First-principles data

DFT-r2SCAN run on Au2Sr5O8 in I4/mmm, tetragonal finished: formation energy = -2.20 eV/atom